Calculated properties

r²SCAN gives Zn2Co2N (P4/mmm, No. 123) a calculated band gap of 0.00 eV.

r2SCAN+rVV10 predicts that chalcopyrite BeGeP2 has a calculated band gap of 1.09 eV.

r²SCAN predicts that 1T-VSe2 has a calculated band gap of 0.00 eV.

HSE06 predicts that LaTaO4 (C2/c) has a calculated band gap of 5.66 eV.

HSE06 gives Ta2Ag3Cs6SbTe12 (C2/c, No. 15) a calculated band gap of 1.41 eV.

HSE06 predicts that Ca5TlGe9O24 (P1, No. 1) has a calculated band gap of 1.74 eV.

HSE06 predicts that SnHgCs2Te4 (I-42m, No. 121) has a calculated band gap of 1.34 eV.

HSE06 gives SbCNS3F6 (P-1, No. 2) a calculated band gap of 1.12 eV.

HSE06 gives MoGd15O24 (R-3, No. 148) a calculated band gap of 2.75 eV.

HSE06 gives ordered Cs0.5K0.5Au (Pmmn, No. 59) a calculated band gap of 0.21 eV.

HSE06 gives InAl3P4 (P-43m) a calculated band gap of 2.40 eV.

HSE06+D3 predicts that InCdLiS3 (C2/m, No. 12) has a calculated band gap of 2.42 eV.

r2SCAN+rVV10 predicts that Ge31ReTe8Se24 (R3m) has a calculated band gap of 0.00 eV.

HSE06 gives NiBiCaSbO6 (Pc, No. 7) a calculated band gap of 4.03 eV.

DD-r2SCANH with spin-orbit coupling gives SnZrK2Te4 (P2/c, No. 13) a calculated band gap of 1.23 eV.

HSE06 gives ordered W0.5Mo0.5Te2 (Pmmn, No. 59) a calculated band gap of 1.23 eV.

HSE06 gives ordered Na0.5Li2.5Ga3.5Al0.5SbTe6 (P1, No. 1) a calculated band gap of 2.05 eV.

HSE06 predicts that GaCdLiS3 (Pnnm, No. 58) has a calculated band gap of 2.26 eV.

HSE06 gives CaBa4TeO8 (Cmmm, No. 65) a calculated band gap of 4.24 eV.

HSE06 predicts that Na12Nb4O17 (P1, No. 1) has a calculated band gap of 5.00 eV.

r2SCAN+rVV10 predicts that Sr10V6O25 (P-6) has a calculated band gap of 2.49 eV.

HSE06 predicts that ZrCaAgLiF8 (C2, No. 5) has a calculated band gap of 5.62 eV.

HSE06 gives Cr3Sc2O12 (Pbcn, No. 60) a calculated band gap of 3.71 eV.

HSE06 predicts that Ba6CaZrB6O18 (R-3, No. 148) has a calculated band gap of 5.97 eV.

HSE06 predicts that MoNb2O8 (P1, No. 1) has a calculated band gap of 3.48 eV.

HSE06 predicts that CdMg2As2 (P6_3mc, No. 186) has a calculated band gap of 0.84 eV.

HSE06 gives Al2InScO6 (P2_1/m, No. 11) a calculated band gap of 5.01 eV.

HSE06 gives TiMgO2 (P-6m2, No. 187) a calculated band gap of 1.47 eV.

BEEF-vdW gives BiK3O3 (I-43m, No. 217) a calculated band gap of 2.96 eV.

r2SCAN+rVV10 gives La4Sb3Te (Pmmm, No. 47) a calculated band gap of 0.00 eV.

r2SCAN+rVV10 gives Pt3Te (I4/mmm, No. 139) a calculated band gap of 0.00 eV.

r²SCAN predicts that In2Pd6B (Fm-3m, No. 225) has a calculated band gap of 0.00 eV.